Calculated properties

trigonal Gd3Te2Se [#164] | GGA-PBEsol (remark: not the ground state) | bulk elastic modulus: 66 GPa
tetragonal intermetallic Ba10CaLa [#139] | r²SCAN | V/N: 60 Å^3/atom